DFT results

Compound  Symmetry  System  Method  Surface energy [J m-2]
RhHfF7  P21/c  (10-1) surface  DFT (r2SCAN)  1.03
monoclinic Na2SnS3(10-1) surface  C2/m, No. 12  -  r²SCAN+rVV10  0.42